First-principles data

According to MACE-MPA-0 (machine-learned potential), Sc3Nb3Rh4In6 (Amm2) has an arithmetic mean of the Voigt and Reuss shear moduli of 43.18 GPa, an isotropic Young's modulus in the Voigt–Reuss–Hill (VRH) scheme of 114.6 GPa, a ν_VRH of 0.327, a polycrystalline longitudinal elastic wave velocity v_l of 4.503 km s⁻¹, an aggregate shear-wave velocity V_S of 2.282 km s⁻¹ and a Debye temperature from elastic constants of 285.6 K.